Computed values

| Formula | Space group | Theory | Average volume per atom [A^3/atom] |
|---|---|---|---|
| Hf2Ir | I4/mcm | MACE-MPA-0 (machine-learned potential) | 19.9 |
| rutile-type rhodium(IV) oxide | - | r²SCAN | 10.4 |
| AlIrAgCu | P3m1 | PET-MAD-S 1.6 (machine-learned potential) | 14.4 |
| TiWMoNi | F-43m | GGA-PBEsol | 14.3 |